{"compound": "amorphous InGaZnO_x (In/Ga/Zn molar ratio 1/1/4)", "system": "O atom (bonded to 1 Ga and 3 Zn; 3.57 Å from the defect) at interstitial H (charge -1; as H on metal; nearest metals Zn at 1.6 Å, Zn at 1.9 Å, Zn at 2.6 Å, Zn at 2.8 Å and Zn at 2.9 Å)", "method": "HSE06 on r2SCAN geometries", "remark": "such values missed their lab check; a learned potential made the glass; usually not the lowest form at this charge; includes a lasting rearrangement of the glass; the sign means little, as η is near 1", "electric quadrupole coupling constant C_Q of the O-17 nucleus [MHz]": -1.95}
{"compound": "SiO2/GaN (polar faces)", "system": "O atom (bonded to 2 Si at 1.63 to 1.65 Å with an angle of 140°; 3.2 Å from the defect's centre; 2.3 Å into the amorphous SiO2 from the interface at the Ga face (0001) of GaN) at an O vacancy (charge 0; 4.4 Å into the amorphous SiO2 from the interface at the Ga face (0001) of GaN) in a stack", "method": "PBEsol ΔSCF on HSE06 geometries", "remark": "atoms' shifts narrowly missed their lab check; one small model of the interface", "EB(O 1s, with defect) − EB(O 1s, same atom without defect) [eV]": -0.01, "O 1s chemical shift due to initial-state effects, relative to the same atom in the defect-free system [eV]": 0.02, "final-state contribution to the O 1s core-level shift relative to the same atom without the defect [eV]": -0.03}
{"compound": "w-Al0.67Sc0.33N:Ga with Ga at 16.7% of cation sites", "system": "film orientation (0001), +3% biaxial strain, Al24Sc16Ga8N48 simulation cell, one quasi-random structure", "method": "r2SCAN+rVV10", "remark": "not checked against measurements", "unit-cell dimension a [angstrom]": 3.368, "lattice parameter c [angstrom]": 4.846}
{"compound": "amorphous SiO2 surface at a coverage of 4.1 OH per nm²", "system": "Cl atom (in a molecule with no bond to the surface; bonded to 3 F) of intact adsorbed ClF3, adsorbed at a surface density of 0.69 × 10¹⁴ per cm²", "method": "r2SCAN ΔSCF on r2SCAN+rVV10 geometries", "remark": "not checked against measurements; one small patch, and a learned potential made the glass; the surface is metastable, as it has a lower form; less sure, as electrons probably drifted into a level that the hole pulls down; a charge-transfer final state, so the main line may lie higher", "Cl 2p3/2 BE shift from Cl with 3 bonded F neighbors in ClF3 vapor [eV]": -1.56, "final-state relaxation contribution to the Cl 2p3/2 chemical shift from chlorine bonded to 3 fluorine atoms in the free ClF3 molecule [eV]": -1.58}
{"compound": "cubic Ir (iridium)", "space_group": "Fm-3m, no. 225", "system": "freestanding 3.08-nm-thick (100)-oriented thin film, conduction along [001] at 300 K, 16 atomic planes thick", "method": "PBEsol + non-self-consistent spin-orbit coupling on rescaled r2SCAN geometries", "remark": "not checked against measurements", "ballistic Landauer conductance per unit width at μ − EF = -0.2 eV [G₀/nm]": 61.4, "ballistic Landauer conductance per unit width at μ − EF = -0.1 eV [G₀/nm]": 61.8, "ballistic Landauer conductance per unit width at μ − EF = +0.1 eV [G₀/nm]": 62.3, "ballistic Landauer conductance per unit width at μ − EF = +0.2 eV [G₀/nm]": 63.3}
{"compound": "wurtzite GaN with Lu on 16.7% of the cation sites", "system": "(0001) film at 0% biaxial strain, one quasi-random Ga40Lu8N48 cell", "method": "DFT (LDA)", "remark": "not checked against measurements", "unit-cell dimension a [angstrom]": 3.238, "lattice parameter c [angstrom]": 5.190}
{"compound": "substitutional F at the O site in low-density amorphous InGaZnO4 (ρ = 5.53 g/cm³)", "system": "O site, original bond lengths 1.98 Å (Zn) and 2.15, 2.40, 2.40 Å (In)", "method": "DFT-r2SCAN", "remark": "a learned potential made the glass; not checked against measurements; one site in one model; in a larger cell the conduction band may take its electrons", "trap depth Ec − Et (+/-) [eV]": -0.81}
{"compound": "gas-phase ligand-exchange reaction Ga(CH3)3 + AlI3 → Ga(CH3)2I + Al(CH3)I2", "method": "PW6B95-D3(BJ)//ωB97X-D3(BJ)", "remark": "not checked against measurements", "heat of reaction ΔH at 298 K [kJ/mol]": -28.1}
{"compound": "loss of one H atom from adsorbed SiH2Cl to the surface, forming SiHCl* and H*, on Si-terminated Mo5Si3(110)", "method": "RPBE//rev-vdW-DF2", "remark": "not checked against measurements", "reaction energy for separately adsorbed reactants and products [eV]": -0.05}
{"compound": "gaseous YCl2(NEtMe)", "system": "name: dichloro(ethylmethylamido)yttrium", "method": "ωB97M-V without VV10//ωB97X-D3(BJ)", "remark": "not checked against measurements", "mean static electronic polarisability [Å³]": 16.9}
{"compound": "zinc blende boron monophosphide", "system": "Mo_{B}", "method": "r2SCAN with HSE06 band edges", "remark": "such peaks were too low in GaN", "free-to-bound emission peak (radiative electron capture, initial q = +1) [eV]": 0.98}
{"compound": "a-Al2O3 with a surface OH coverage of 7.2 per nm²", "system": "reaction O-H* + Ru(EtCp)(NC4H4) → O-Ru(NC4H4)* + EtCpH (Ru(EtCp)(NC4H4) = (ethylcyclopentadienyl)(pyrrolyl)ruthenium), simulation cell cross-section 1.11 nm²", "method": "rev-vdW-DF2//r2SCAN+rVV10", "remark": "r2SCAN+rVV10 missed its lab check on barriers; a lower path may exist; one patch of a glass that a learned potential made; the slab has a lower form", "barrier height measured from the adsorbed state [eV]": 2.59, "ΔETS (vs. separated reactants) [eV]": 0.76}
{"compound": "4H-carborundum", "system": "F_{C}-V_{Si} associate, at the h site of C and the k site of Si, spin moment 1 μB in charge state 0 and 0 μB in charge state -1", "method": "DD-r2SCAN", "remark": "such values missed their lab check", "full width at half maximum of the emission band at 0 K for electron capture at charge 0 [eV]": 0.43, "emission bandwidth at 0 K for hole capture by a center of charge -1 [eV]": 0.39}
{"compound": "GaN (gallium mononitride)", "system": "Fe_{Ga}-H_{i} associate, charge +1, spin 5/2, about C3v symmetry, nucleus: Ga with 4 N at 1.93 to 2.08 Å, 4.29 Å from the atom with the most spin", "method": "DFT-HSE06", "remark": "the isotropic part lacks core polarization", "⁶⁹Ga A-tensor eigenvalue of least magnitude [MHz]": 9.74, "gallium-69 hyperfine parameter along the principal axis of second-strongest coupling [MHz]": 9.74, "principal value of A(⁶⁹Ga) with the greatest magnitude [MHz]": 16.1}
{"compound": "a-HfO2 with a surface OH coverage of 6.7 per nm²", "system": "reaction AsH3 → AsH2* + H* (with the H going to the surface's O), 1.19 nm² supercell, gas pressure 10 Pa", "method": "transition-state theory on HSE06-D3(BJ)//r2SCAN+rVV10", "remark": "r2SCAN+rVV10 missed its lab check on sticking probabilities; one patch of a glass that a learned potential made; other bonds change too", "Arrhenius activation energy at 250 °C, relative to the adsorbed state [eV]": 0.73, "log10 of the forward rate constant from the adsorbed state (s⁻¹) at 250 °C": 4.7, "log10(k_−1/s⁻¹) for the reverse step at 250 °C": 11.9, "log10(r_fwd / s⁻¹) per site at 250 °C, reverse reaction neglected": -0.1}
{"compound": "tetragonal Mo2N (dimolybdenum nitride)", "space_group": "I41/amd, no. 141", "system": "random vacancies on the Mo sublattice, c = 12.0/100 per lattice site, or 18% relative to Mo sites only", "method": "DFT-PBEsol", "remark": "the perfect host distorts too; even the perfect host changes shape in PBEsol, so it may not keep this structure", "smallest nearest-neighbour separation between nitrogen atoms [angstrom]": 2.56, "smallest separation between any nitrogen atom and its nearest molybdenum neighbour [angstrom]": 1.84, "smallest nearest-neighbour separation between molybdenum atoms [angstrom]": 2.53}
{"compound": "SiH3Cl adsorbed on Si0.5Ge0.5(100)-(2×1), with one H on each dimer atom", "system": "coverage 0.82 per nm², intact", "method": "ωB97M-V//r2SCAN+rVV10", "remark": "not checked against measurements; one random arrangement of the alloy", "adsorption energy (negative if bound) [eV]": -0.35}
{"compound": "amorphous InZnO_x (In/Zn = 1/1)", "system": "O atom (neighbours Zn at 1.92 Å (which has 4 O), Zn at 2.02 Å (4 O), In at 2.13 Å (6 O), Zn at 2.45 Å (5 O); 2.28 Å from the defect) at an O vacancy (charge 0; the missing O was bonded to 1 In and 3 Zn; nearest metals In at 1.5 Å, Zn at 1.7 Å, Zn at 2.4 Å, Zn at 2.4 Å and In at 3.4 Å), spectral broadening 1 eV, measured ZnO peak used as the energy calibration standard", "method": "r2SCAN with half a core hole", "remark": "such values missed their lab check; a learned potential made the glass", "oxygen K-edge XAS onset (0.25 Mb cross-section threshold) [eV]": 531.15, "O K-edge absorption centroid position in the 528–548 eV window [eV]": 538.33, "photon energy of the 1st of 3 absorption maxima at the oxygen K edge [eV]": 533.6, "photon energy of O K-edge absorption peak 2 of 3 [eV]": 538.3, "oxygen K-edge NEXAFS peak position (3rd peak out of 3) [eV]": 545.3}
{"compound": "formation of CH3COOH and Si(OH)(OSiH3)3 from CH3C(O)OOH and SiH(OSiH3)3 in aqueous solution", "system": "1 M undissociated species in pure water, implicit solvent only", "method": "ωB97M-V/SMD//B3LYP-D4", "remark": "checked against only a few measurements", "ΔrG(25 °C) [kJ/mol]": -446.1, "reaction electronic energy [kJ/mol]": -455.8}
{"compound": "neutral Ge–Si bond hydrolysis in Ge(OH)3–SiH3 (SiGe cluster model) in water", "system": "pure water, 3 explicit water molecules added, via the associative pathway", "method": "ωB97M-V/SMD//B3LYP-D4", "remark": "this method missed its lab check; the change with temperature is unreliable; ωB97M-V's barriers for Ge and SiGe are far above those from measured etch rates", "Gibbs free energy barrier at 80 °C (largest rise from the reactants or any preceding minimum) [kJ/mol]": 181.2, "common logarithm of the transition-state theory (TST) rate per bond per second in pure water at 80 °C": -13.9, "Gibbs free energy barrier at 160 °C (largest rise from the reactants or any preceding minimum) [kJ/mol]": 195.0, "common logarithm of the transition-state theory (TST) rate per bond per second in pure water at 160 °C": -10.6}
{"compound": "amorphous InGaZnO_x (In/Ga/Zn molar ratio 2/1/1)", "system": "O atom (bonded to 1 Ga and 2 Zn; 3.33 Å from the defect) at an O vacancy holding one H (charge +1; as H on metal; the missing O was bonded to 1 In and 2 Ga; nearest metals In at 1.9 Å, Ga at 2.4 Å, Ga at 2.7 Å, Zn at 3.2 Å and Zn at 3.3 Å)", "method": "LAK on r2SCAN geometries", "remark": "such values missed their lab check; a learned potential made the glass", "electric quadrupole coupling constant C_Q of the O-17 nucleus [MHz]": 4.16}
{"compound": "polar o-phase (Pca21) Hf0.5Zr0.5O2 (001) layer between two grounded Si-terminated CoSi2 (001) contacts", "system": "8 cation planes thick, ordered alloy, fluorite-type CoSi2 strained to fit the film, abrupt single-domain model, polarization counted from cubic fluorite, at the interface that the polarization points away from", "method": "r2SCAN+rVV10", "remark": "not checked against measurements; the electrode is strained by up to 5.1%", "area-normalised count of contacts from film hafnium to electrode silicon [per nm²]": 11.4, "shortest Hf(film)–Si(electrode) distance [angstrom]": 3.20, "average length of interfacial contacts between Hf atoms of the film and Si atoms of the electrode [angstrom]": 3.32}
{"compound": "unsupported (010) nanosheet comprising 6 cationic layers of m-ZrO2 (P21/c)", "system": "with 1 adsorbed H2O per face in a 27 Å² surface unit cell", "method": "r2SCAN+rVV10", "remark": "not checked against measurements; sensitive to the arrangement of H", "average bond length of 2-fold coordinated O at the surface with the lower vacuum level [angstrom]": 2.04, "avg. O Bader charge (bound to 2 cations, lower-E_vac face) [e]": -1.27, "average bond length of 3-fold coordinated O at the surface with the lower vacuum level [angstrom]": 2.14, "avg. O Bader charge (bound to 3 cations, lower-E_vac face) [e]": -1.32, "average bond length of OH bonded to 2 cations on the surface with the lower vacuum level [angstrom]": 2.17, "mean QTAIM charge of OH bonded to 2 cations at the surface with the lower vacuum energy level [e]": -0.69}
{"compound": "RhCl* dissociation to Rh* and Cl* on Rh(211) at a preadsorbed O coverage of 7.5 nm⁻²", "system": "cell cross-section 1.07 nm^2", "method": "rev-vdW-DF2", "remark": "this method missed its lab check on clean surfaces' barriers; the layer rearranges into a higher form than its reference, and a lower one may exist; the barrier may be far too high, as the path may not begin at the reactant's lowest pose; the surface itself rearranges", "Ea from the adsorbed reactant [eV]": 0.77}
{"compound": "the gas-phase dissociative ionization e⁻ + AlCl(OH) → Al(OH) + Cl⁺ + 2 e⁻", "method": "ωB97M-V//ωB97X-D3(BJ)", "remark": "not checked against measurements", "thermochemical threshold at 0 K [eV]": 15.82}
{"compound": "oxygen interstitial (O_i) in a-In-Ga-Zn-O with In:Ga:Zn = 1:3:2", "system": "site forming a peroxide in charge state 0, one O bonded to Ga (1.87 Å) and Zn (2.05 Å), the other to Zn (2.07 Å) and In (2.14 Å)", "method": "HISS", "remark": "a learned potential made the glass; not checked against measurements, and a related check on crystals missed; a single hole may be bound too weakly; one site in one model; a lower form of another sort isn't counted", "trap depth Ec − Et (0/-) [eV]": 0.76, "trap depth Ec − Et (-/2-) [eV]": 2.28, "trap level Et − Ev (0/-) [eV]": 3.08, "trap level Et − Ev (-/2-) [eV]": 1.57}
{"compound": "the gas-phase ligand exchange NbF5 + TiCl4 → NbClF4 + TiCl3F", "method": "collision-limit rate theory on ωB97M-V//ωB97X-D3(BJ)", "remark": "not checked against measurements; no saddle was found, and the real rate may be far lower; one step's saddle wasn't found in DFT", "common logarithm of an upper bound on the second-order rate coefficient in cm³ molecule⁻¹ s⁻¹ at 100 °C in the infinite-pressure limit": -9.8, "common logarithm of an upper bound on the second-order rate coefficient in cm³ molecule⁻¹ s⁻¹ at 200 °C in the infinite-pressure limit": -9.7, "common logarithm of an upper bound on the second-order rate coefficient in cm³ molecule⁻¹ s⁻¹ at 300 °C in the infinite-pressure limit": -9.6, "common logarithm of an upper bound on the second-order rate coefficient in cm³ molecule⁻¹ s⁻¹ at 400 °C in the infinite-pressure limit": -9.6}
{"compound": "gaseous HfCpCl3", "system": "name: trichloro(cyclopentadienyl)hafnium", "method": "binary-encounter-Bethe (BEB) theory on Hartree-Fock orbitals with an ωB97M-V threshold", "remark": "not checked against measurements; Hartree-Fock's electronic state may differ from DFT's", "rate coefficient for ionization by electron impact (Maxwell–Boltzmann distribution, k_BT_e = 2 eV) [m³/s]": 4.6e-16, "rate coefficient for ionization by electron impact (Maxwell–Boltzmann distribution, k_BT_e = 3 eV) [m³/s]": 4.1e-15, "rate coefficient for ionization by electron impact (Maxwell–Boltzmann distribution, k_BT_e = 5 eV) [m³/s]": 2.8e-14, "rate coefficient for ionization by electron impact (Maxwell–Boltzmann distribution, k_BT_e = 10 eV) [m³/s]": 1.5e-13}
{"compound": "bare W(110)", "system": "inhibitor layer of phenol (bound by phenol → C6H5O* + ½ H2), 1.48 nm² cell", "method": "optB88-vdW//r2SCAN+rVV10", "remark": "r2SCAN+rVV10 missed its lab check on layers' densities and losses; its electronic state is in doubt", "reaction energy per molecule for raising the grafting density from 2.7 to 3.4 nm⁻² [eV]": -1.27}
{"compound": "Ag (metallic silver)", "system": "Mo_{Ag}", "method": "DFT-PBEsol", "remark": "this method missed its lab check", "triply degenerate eigenvalue of the elastic dipole tensor (> 0 for dilatation of the crystal) [eV]": 0.2}
{"compound": "AlN (aluminium nitride)", "system": "Cr_{Al}, most stable geometry for each charge state", "method": "DD-r2SCAN", "remark": "not checked against measurements", "P_min (q = +1, EF at VBM), lowest principal value of the elastic dipole tensor Pij (P > 0 for expansion) [eV]": -2.0, "elastic dipole tensor, middle principal component, q = +1, EF at VBM, positive if the defect expands the lattice [eV]": -2.0, "maximum eigenvalue of the elastic dipole tensor Pij for q = +1 and EF = E_VBM (positive = expansive) [eV]": 5.8}
{"compound": "e + SbO2Br → Br + SbO2+ + 2e (dissociative ionization, gas phase)", "method": "CCSD(T)//ωB97X-D3(BJ)", "remark": "not checked against measurements; a ground state's spin is unsure", "thermochemical threshold at 0 K [eV]": 12.39}